First-principles data

At the DFT-r2SCAN level, the (010) facet of C3 Nb1 Ti2 (Pnma) shows a r²SCAN adsorption energy of H of -0.19 eV, a *OH adsorption energy ΔE from r2SCAN of -0.085 eV and an atomic hydrogen adsorption energy minus OH adsorption energy from the r²SCAN meta-GGA of -0.11 eV.

According to DFT-r2SCAN, the (100) surface of BaPtGe3 (I4mm) has a r²SCAN adsorption energy of H of -0.248 eV, a *CO adsorption energy ΔE from r2SCAN of -1.16 eV and an atomic hydrogen adsorption energy minus CO adsorption energy from the r²SCAN meta-GGA of 0.91 eV.

According to DFT-r2SCAN, the (110) facet of ordered TiTa₀.₅Nb₀.₅ (Fm-3m) (slab: large) has a r²SCAN adsorption energy of H of -1.085 eV.

At the DFT-r2SCAN level, the (103) facet of Nd1 Ni1 P2 (I-4m2) shows a r²SCAN adsorption energy of H of -0.462 eV.